DFT results

With LDA, we obtain for GaBP2 (P3m1) a Debye temperature from elastic constants of 608.9 K. With r2SCAN, we obtain for rock-salt MgS (Fm-3m) a harmonic average of the effective mass of holes over crystal directions of 0.520 m_e. With PET-OMAD-S (machine-learned potential), we obtain for CuRu (P-6m2) (remark: without LO-TO splitting) a top zone-centre optical mode of 257 cm⁻¹. With PET-MAD-S 1.6 (machine-learned potential), we obtain for ZnMgSe2 (P3m1) a volume of 24.5 Å3/atom.